Simulation summary

With r2SCAN+D3(BJ), we obtain for LiO₆Sc₂Ta [R3, no. 146] an energy of formation of -3.40 eV per atom. With PET-MAD-S 1.6 (machine-learned potential), we obtain for Pb4CdTe3Se2 [C2/m] an energy of formation of -0.55 eV per atom. With rev-vdW-DF2, we obtain for Ag₄CuIr [I422, no. 97] an energy of formation of 0.35 eV per atom. With LDA, we obtain for RbTlGeCl5Br [Imm2] (remark: doubtful: it includes the strain energy of another functional's geometry) an energy of formation of -1.29 eV per atom. With PET-OMat-S (machine-learned potential), we obtain for Sb₂SrTl₂ [R3̄m, no. 166] an energy of formation of -0.32 eV per atom. Calculations on MgSc₂Se₄ [R3m, no. 160] with SCAN+rVV10 yield an energy of formation of -1.63 eV per atom. Calculations on RbHgInBr6 [P312] with r2SCAN+D3(BJ)-ATM yield an energy of formation of -1.25 eV per atom. Calculations on Pb2CaSnTe4 [P2/m] with r²SCAN yield an energy of formation of -0.79 eV per atom. With N12, we obtain for MgNa₂Se₄Si [I4̄2m, no. 121] an energy of formation of -0.85 eV per atom. Calculations on Cs3RbC4N4 [Fmm2] with MACE-MPA-0 (machine-learned potential) yield an energy of formation of -0.33 eV per atom. With vdW-DF3-opt1, we obtain for Cu₂Ga₂SSeTe₂ [C2, no. 5] an energy of formation of -0.35 eV per atom. With GGA-PBEsol, we obtain for Ga₂Si [C2/m, no. 12] an energy of formation of 0.17 eV per atom. Calculations on WTiSi2 [P4mm] with AM05 yield an energy of formation of -0.47 eV per atom. Calculations on NaZnP [P4/nmm] with RPA@r2SCAN yield an energy of formation of -0.54 eV per atom. With optB88-vdW, we obtain for CdHg₂MgS₄ [Cm, no. 8] (remark: doubtful: it includes the strain energy of another functional's geometry) an energy of formation of -0.67 eV per atom. Calculations on K₄NiS₈Sb₂ [P1̄, no. 2] with r²SCAN yield an energy of formation of -0.85 eV per atom. With HSE06, we obtain for AgCu₂Rh [Fm3̄m, no. 225] (remark: doubtful: it includes the strain energy of another functional's geometry) an energy of formation of 0.09 eV per atom. With r2SCAN+SOC, we obtain for Ru₂ZnZr [P4/mmm, no. 123] an energy of formation of -0.34 eV per atom. Calculations on Ge₃Sc₄Si [Cm, no. 8] with r²SCAN yield an energy of formation of -0.90 eV per atom. Calculations on BaCu₂Mg₂ [I4/mmm, no. 139] with HSE06 yield an energy of formation of -0.04 eV per atom. Calculations on B₂Ga₂InP₅ [Cm, no. 8] with SOGGA11 yield an energy of formation of -0.17 eV per atom. Calculations on Cd₂Mg₂SSeTe₂ [Amm2, no. 38] with rSCAN yield an energy of formation of -0.95 eV per atom. With AM05, we obtain for BiLa₃S₃ [C2/m, no. 12] (remark: doubtful: it includes the strain energy of another functional's geometry) an energy of formation of -1.74 eV per atom. With PET-OMAD-S (machine-learned potential), we obtain for AsIn₄P₂Sb [I4̄, no. 82] an energy of formation of -0.15 eV per atom. Calculations on CoRe₂Sn₃ [Cmmm, no. 65] with GGA-PBEsol yield an energy of formation of 0.23 eV per atom. Calculations on CaO₄Rb₂Th [P2/m, no. 10] with MACE-MPA-0 (machine-learned potential) yield an energy of formation of -2.76 eV per atom. With MACE-MPA-0 (machine-learned potential), we obtain for HfMg₂O₆Ti [R3, no. 146] an energy of formation of -3.22 eV per atom. With GGA-PBEsol, we obtain for AuIn₂Pd₂ [P3m1, no. 156] an energy of formation of -0.41 eV per atom. Calculations on Sn₂Zr [Cmcm, no. 63] with LAK (remark: doubtful: it includes the strain energy of another functional's geometry) yield an energy of formation of -0.24 eV per atom. Calculations on Al₅Zn₃ [R3̄m, no. 166] with GGA-PBEsol yield an energy of formation of 0.03 eV per atom. With SevenNet-l3i5 (machine-learned potential), we obtain for Ag₂BaGa [R3̄m, no. 166] an energy of formation of -0.29 eV per atom. Calculations on CeOSbTa [P4/nmm, no. 129] with HSE06 yield an energy of formation of -1.95 eV per atom.